First-principles data

r²SCAN run on SnGe3Se3Te in R3m, (11-20) surface, 4.0 Å film finished: calculated minimum vertical band gap = 1.192 eV
SOGGA run on Al1 Co1 Ge1 in P4/nmm, tetragonal finished: net magnetization = 0.15 μB/atom
GGA-PBEsol run on C1 N2 Nb1 Ti2 in I4mm, tetragonal, (100) slab, 4.6 Å slab (remark: doubtful) finished: D(E) averaged from about 0.2 eV below to about 0.2 eV above EF = 0.462 states/eV per atom
r²SCAN run on Ir1 Pd3 Pt4 in I4/mmm, tetragonal, (100) slab, 3.9 Å slab (remark: doubtful) finished: D(E) averaged from about 0.2 eV below to about 0.2 eV above EF = 1.520 states/eV per atom